Task: estimate the SCAN result for Al₂Li₂SeS₃ (Pm, #6) (remark: doubtful: it includes the strain energy of another functional's geometry).
Answer: mixing enthalpy with respect to R3m LiAlS₂ and R3m LiAlSe₂ -12.01 meV per atom